Simulation summary

formula  system  functional  remark  segregation energy from a substitutional site in bulk Rh (negative if bound) (most stable site) [eV]
Ta at the Rh Σ3 (112)[1-10] symmetric tilt GB (fcc)  solute concentration at the boundary of 1 atom/0.71 nm²  RPBE  the same calculation in r2SCAN missed its lab check  0.08